{"compound": "ordered AlP0.25As0.5Sb0.25", "space_group": "Pmm2", "system": "uniaxially strained by +2.4% along [100]", "method": "PET-MAD-S 1.6 (machine-learned potential)", "total energy per atom referenced to zero strain [meV atom⁻¹]": 3.881, "uniaxial tensile stress (negative in compression) [GPa]": 2.176}
{"compound": "Hf2TiNiSi8 (hafnium titanium nickel silicide)", "space_group": "Pm", "system": "under biaxial strain of +4.5% in the (001) plane", "method": "PET-OMat-S (machine-learned potential)", "total energy per atom referenced to zero strain [meV atom⁻¹]": 26.84, "⟨σ_∥⟩ (tension positive) [GPa]": 5.827}
{"compound": "Lu2CdS4 (lutetium cadmium sulfide)", "space_group": "Fd-3m", "system": "under biaxial strain of -0.8% in the (001) plane", "method": "r²SCAN", "total energy per atom referenced to zero strain [meV atom⁻¹]": 0.917, "⟨σ_∥⟩ (tension positive) [GPa]": -0.631}
{"compound": "NbP (niobium phosphide)", "space_group": "I41md", "system": "under biaxial strain of -3% in the (110) plane", "method": "GGA-PBEsol", "total energy per atom referenced to zero strain [meV atom⁻¹]": 44.51, "⟨σ_∥⟩ (tension positive) [GPa]": -15.98}
{"compound": "MnSnTa2O8 (manganese tin tantalum oxide)", "space_group": "C2/m", "system": "under biaxial strain of +1.6% in the (100) plane", "method": "PET-OMat-S (machine-learned potential)", "total energy per atom referenced to zero strain [meV atom⁻¹]": 2.939, "⟨σ_∥⟩ (tension positive) [GPa]": 1.883}
{"compound": "ordered Ge0.25Si0.75O2", "space_group": "C2", "system": "under biaxial strain of +2% in the (001) plane, other dimensions fixed", "method": "SevenNet-l3i5 (machine-learned potential)", "total energy per atom referenced to zero strain [meV atom⁻¹]": 2.021, "⟨σ_∥⟩ (tension positive) [GPa]": 1.014}
{"compound": "ordered Ta0.5Nb0.5C", "space_group": "P-6m2", "system": "under biaxial strain of +2.4% in the (10-10) plane, other dimensions fixed", "method": "PET-OMAD-S (machine-learned potential)", "total energy per atom referenced to zero strain [meV atom⁻¹]": 27.89, "⟨σ_∥⟩ (tension positive) [GPa]": 15.78}
{"compound": "Ge2SiN4", "space_group": "Cc", "system": "under biaxial strain of +1.2% in the (001) plane", "method": "PET-OMAD-S+D3(BJ) (machine-learned potential)", "total energy per atom referenced to zero strain [meV atom⁻¹]": 4.172, "⟨σ_∥⟩ (tension positive) [GPa]": 5.120}